Simulation summary

At the PET-OMat-S (machine-learned potential) level, the (110) surface of Mg2Sc2Co (space group I4/mmm) (8.8 Å film) shows an E_surf of 1.0 J/m².
According to HSE06 hybrid DFT, a neutral vacant In site (Va_{In}) (site 1 of 5) in In5N2As2Sb (space group Cm) (relative to the pure elements, supercell of 30 atoms) (remark: doubtful: it includes the strain energy of another functional's geometry) has an E_f of 2.8 eV.
According to r2SCAN meta-GGA, a Zn-for-Mg substitution (Zn_{Mg}) in MgTi (space group P4/nmm) (1 out of 18) has a lattice constant a of 2.871 Å, a unit cell dimension c of 9.324 Å, an average nearest-neighbor distance at the 12-coordinate dopant site of 3.048 Å and a per-atom volume change ΔV/V_0 of -1.265 %.
At the r2SCAN meta-GGA level, a neutral vacant Fe site (Va_{Fe}) (site 3 of 3) in Fe5Rh (space group P-3m1) (36-atom simulation cell) shows an electronic DOS in a window of about ±0.4 eV centered on the Fermi energy of 0.586 states/eV per atom, a spin polarization near the Fermi level of -50.56 %, a total magnetic moment per cell of 85.13 μB and a highest spin magnetic moment among all atomic sites of 2.922 μB.
According to r2SCAN meta-GGA, a neutral vacant Ga site (Va_{Ga}) in Fe4NiGa2 (space group R-3m) (28-atom simulation cell) has an electronic DOS in a window of about ±0.4 eV centered on the Fermi energy of 0.659 states/eV per atom, a spin polarization near the Fermi level of -41.97 %, a total magnetic moment per cell of 41.41 μB and a highest spin magnetic moment among all atomic sites of 2.861 μB.
According to mBEEF, a Hf2BN(100) slab (space group Cmcm) (film 8.3 angstroms in thickness) (remark: doubtful: it includes the strain energy of another functional's geometry) has an E_surf of 2.6 J/m².
At the DFT (PBEsol) level, a MgZrZn2(110) slab (space group Fm-3m) (film 11.5 angstroms in thickness) shows an electronic DOS in a window of about ±0.2 eV centered on the Fermi energy of 0.552 states/eV per atom.
At the DFT (PBEsol) level, TiCoNi4Al4 (space group Cm) shows a bulk modulus K of 178 GPa.
At the WC level, a neutral vacant In site (Va_{In}) in InN (indium nitride) (space group I4/mmm) (32-atom supercell at -2.4% (001) epitaxial strain) shows an electronic DOS in a window of about ±0.4 eV centered on the Fermi energy of 0.421 states/eV per atom.
At the r2SCAN meta-GGA level, a Ti3CN2(100) slab (space group P4/nmm) (film 6.0 angstroms in thickness) shows an electron work function of 3.4 eV.
According to DFT-LDA, La3CuO6 (space group P2/m) (remark: doubtful: it includes the strain energy of another functional's geometry) has a formation enthalpy of -3.0 eV/atom.
According to DFT (PBEsol), CaAuAgIn (space group F-43m) has an electronic DOS in a window of about ±0.2 eV centered on the Fermi energy of 0.394 states/eV per atom, a Fermi-surface average of v_F of 8.815 10⁵ m/s, a G_VRH of 21.03 GPa, a modulus of elasticity (Hill average) of 57.51 GPa, a single-crystal elastic constant C11 of 87.70 GPa and a single-crystal elastic constant C12 of 64.60 GPa.